Computed values

[PBEsol] ordered In0.2Al0.8Sb in P1, neutral aluminum vacancy (site 3 of 4), cell size N_atoms = 30: mean outward shift of the defect site's first shell of neighbours = -0.308 Å, largest shift of a host atom = 0.360 Å
[PBE+D3(BJ)] Hf2S3Se in P3m1, neutral S vacancy (site 2 of 3), 24-atom cell: mean outward shift of the defect site's first shell of neighbours = 0.053 Å, largest shift of a host atom = 0.053 Å
[PBE+D3(BJ)] ordered In0.75Ga0.25Se0.75S0.25 in P3m1, neutral selenium vacancy (site 2 of 3), cell size N_atoms = 32: mean outward shift of the defect site's first shell of neighbours = -0.112 Å, largest shift of a host atom = 0.112 Å
[PBEsol] monoclinic KO3Cl, neutral potassium vacancy, cell size N_atoms = 40: mean outward shift of the defect site's first shell of neighbours = 0.124 Å, largest shift of a host atom = 0.305 Å
[PBEsol] Nb2CN in P-3m1, neutral C vacancy, under +2% of biaxial strain in the (0001) plane, 36-atom cell: mean outward shift of the defect site's first shell of neighbours = 0.047 Å, largest shift of a host atom = 0.082 Å
[PBEsol] Ge4Si in Imma, neutral Si-on-Ge antisite (site 4 of 4), 30-atom cell: mean outward shift of the defect site's first shell of neighbours = -0.039 Å, largest shift of a host atom = 0.040 Å
[PBEsol] Hf2ZrTiO8 in Pm, neutral O vacancy (next to 2 Hf and 1 Zr), 24-atom cell: mean outward shift of the defect site's first shell of neighbours = 0.002 Å, largest shift of a host atom = 0.090 Å
[PBE] TiTaNbC3 in P2/m, neutral titanium vacancy, cell size N_atoms = 24: mean outward shift of the defect site's first shell of neighbours = 0.063 Å, largest shift of a host atom = 0.076 Å
[PBE] Ag2O3 in Fdd2, neutral Ag vacancy, 30-atom cell: mean outward shift of the defect site's first shell of neighbours = -0.030 Å, largest shift of a host atom = 0.341 Å
[PBEsol] ordered Zr0.5Ti0.5N in R-3m, neutral zirconium vacancy, cell size N_atoms = 32: mean outward shift of the defect site's first shell of neighbours = 0.058 Å, largest shift of a host atom = 0.090 Å
[rev-vdW-DF2] PbCdBr4 in P2/m, neutral cadmium-on-lead antisite, cell size N_atoms = 24: mean outward shift of the defect site's first shell of neighbours = -0.206 Å, largest shift of a host atom = 0.218 Å
[PBE] NaCrN2 in I-42d, neutral sodium-on-chromium antisite, cell size N_atoms = 32: mean outward shift of the defect site's first shell of neighbours = 0.456 Å, largest shift of a host atom = 0.519 Å